Calculated properties

Calculations on a Rh interstitial defect (Rh_i) in monoclinic HfO2 (μ_tot(q = +1) = 0 μB, μ_tot(q = 0) = 1 μB) with HISS (remark: one charge is never the lowest (negative U); a lower electronic state was found; such values missed their lab check) yield an optical ionization energy (vertical) for electron detrapping from charge 0 of 3.13 eV.
Calculations on an oxygen–silicon divacancy (VO–VSi) in alpha-quartz SiO2 (total magnetic moment 0 μB for q = 0 and 1 μB for q = -1, metastable configuration at q = -1) with r2SCAN meta-GGA (remark: a lower electronic state was found; such energies were too low in their lab check) yield an optical ionization energy (vertical) for electron detrapping from charge -1 of 6.36 eV and a vertical emission energy for radiative capture of a hole by the defect in charge state -1 of 0.25 eV.
Calculations on Te at the O position (TeO) in m-ZrO2 (on O bonded to 4 Zr at 2.21 Å on average, magnetization 1 μB per cell at charge +5 and 0 μB per cell at charge +4, not the lowest-energy form at charge +5) with HSE06 hybrid DFT (remark: it has rearranged away from the named sites; one charge is never the lowest (negative U); an unsure charge correction; the host also self-traps holes; such energies were too low in their lab check) yield a vertical valence-band-to-defect transition energy, initial charge +5 of 1.92 eV.
With HSE06 hybrid DFT, we obtain for Bi at the Si position (BiSi) in β-Si3N4 (P63/m) (μ_tot(q = -2) = 1 μB, μ_tot(q = -3) = 0 μB) (remark: it has rearranged away from the named sites; such energies were too low in their lab check) an optical ionization energy (vertical) for electron detrapping from charge -3 of 2.06 eV and a vertical emission energy for radiative capture of a hole by the defect in charge state -3 of 3.71 eV.